| formula | theory | shortest adsorbate-surface Rh-Rh bond length [Å] | shortest Cl-Rh distance (adsorbate Cl, surface Rh) [Å] | internal Rh-C bond length of the adsorbate [Å] | internal C-H bond length of the adsorbate [Å] | internal Rh-Cl bond length of the adsorbate [Å] |
|---|---|---|---|---|---|---|
| Rh(CH3)Cl2 adsorbed on Rh(111) | rev-vdW-DF2 | 2.48 | 2.45 | 2.05 | 1.10 | 2.33 |